Sc<sub>4</sub>PSe<sub>3</sub> in I4/mmm, tetragonal, fixed Sc<sub>4</sub>AsSe<sub>3</sub> cell | DFT (PBEsol) | density of states within about 0.2 eV of the Fermi energy: 0.443 states/eV per atom | polycrystalline shear modulus in the Voigt-Reuss-Hill approximation: 49.80 GPa | Young's modulus (Voigt–Reuss–Hill average): 124.8 GPa | elastic constant C<sub>11</sub>: 202.8 GPa | elastic constant C<sub>12</sub>: 28.49 GPa | elastic constant C<sub>13</sub>: 29.38 GPa
TiV<sub>3</sub>O<sub>8</sub> in Pm, monoclinic | DFT (PBEsol) | net magnetic moment μ: 0.25 μB/atom
W<sub>3</sub>NbSe<sub>8</sub> in P-6m2, hexagonal | GFN1-xTB (tight binding) | density of states within about 0.4 eV of the Fermi energy: 0.323 states/eV per atom | polycrystalline shear modulus in the Voigt-Reuss-Hill approximation: 28.91 GPa | Young's modulus (Voigt–Reuss–Hill average): 73.59 GPa | elastic constant C<sub>11</sub>: 153.9 GPa | elastic constant C<sub>12</sub>: 27.86 GPa | elastic constant C<sub>13</sub>: 13.98 GPa
W<sub>3</sub>Ru<sub>2</sub>Ni in P4/mmm, tetragonal | HSE03 | compression modulus: 309 GPa
KNdSe<sub>2</sub> in R-3m, rhombohedral | DFT (r2SCAN) | maximum atom-resolved spin moment: 2.755 μB
Zr<sub>4</sub>C<sub>2</sub>NO in Imma, orthorhombic | SevenNet-l3i5 (machine-learned potential) | polycrystalline shear modulus in the Voigt-Reuss-Hill approximation: 104.0 GPa | Young's modulus (Voigt–Reuss–Hill average): 270.3 GPa | ω<sub>max</sub>(Γ) of the simulation cell: 627.4 cm-1 | energy relative to the Cmmm ordering: -10.23 meV atom⁻¹ | ν<sub>H</sub>: 0.299 | polycrystalline longitudinal sound velocity: 7.301 km s⁻¹
Ti4RuRh in P4/mmm, on the lattice of Zr4RuRh | hybrid DFT (HSE06) | density of states within about 0.2 eV of the Fermi energy: 0.594 states/eV per atom
PbZn<sub>3</sub>S<sub>4</sub> in R3m, rhombohedral, fixed PbZn<sub>3</sub>Se<sub>4</sub> cell | DFT (r2SCAN) | electron band mass: 0.86 mₑ
SrCaLa<sub>2</sub>Ag<sub>2</sub>S<sub>6</sub> in Pm, monoclinic | MACE-MPA-0 (machine-learned potential) | lowest zone-centre optic mode frequency (negative when imaginary): 52.40 cm-1
Li<sub>2</sub>MgNi<sub>3</sub>H<sub>9</sub> in P-3m1, trigonal, biaxially strained by -1.5% in the (0001) plane | DFT (PBEsol) | cell volume per atom: 6.7 A^3/atom
Hf<sub>2</sub>CAs in P6<sub>3</sub>/mmc, hexagonal | SevenNet-0 (machine-learned potential) | ΔH<sub>f</sub>: -1.04 eV atom⁻¹
RuPtCoAl<sub>3</sub> in P4mm, tetragonal, biaxially strained by +1.5% in the (001) plane | DFT (PBEsol) | cell length a: 3.032 Å | c: 8.587 Å | ρ: 9.173 g/cc | mean nearest-neighbour distance: 2.544 Å | minimum distance from Co to its nearest neighbors: 2.494 Å | longest Co bond length in the first coordination shell: 3.032 Å
Au<sub>5</sub>Al in P4/mmm, tetragonal | BEEF-vdW | density of states within about 0.2 eV of the Fermi energy: 0.271 states/eV per atom
Na<sub>6</sub>CrNi<sub>5</sub>O<sub>12</sub> in P-1, triclinic | DFT (r2SCAN) | maximum atom-resolved spin moment: 2.500 μB
La<sub>2</sub>Pd<sub>2</sub>O<sub>7</sub> in Fd-3m, cubic | PET-MAD-S 1.6 (machine-learned potential) | lowest zone-centre optic mode frequency (negative when imaginary): 55.90 cm-1
Ca<sub>2</sub>Ir<sub>3</sub>Sn in R-3m, rhombohedral | RPA@r²SCAN | ΔH<sub>f</sub>: -0.45 eV atom⁻¹